DFT results

Formula; Space group; System; Functional; Volume [A^3/atom]
TaTiSi; No. 127; 1 + 1 superlattice; DFT (PBEsol); 15.4
GdScCu4; No. 53; 2 + 2 superlattice; hybrid DFT (HSE06); 17.2
CoPdNi6Ge4; No. 99; 1 + 1 superlattice; PET-OMat-S (machine-learned potential); 12.7
WBO4; I-4; -; OFR2; 15.5
LiHg2InSe2S2; C2; 1 + 1 superlattice; MACE-MPA-0 (machine-learned potential); 26.9
Ag2ScAlO4; No. 10; 3 + 3 superlattice; hybrid DFT (HSE06); 12.4
LaCuZn2Ge; No. 44; -; PET-OMat-S (machine-learned potential); 19.1
Nb2NiRu; P4/mmm; 1 + 1 superlattice; DFT (PBEsol); 14.6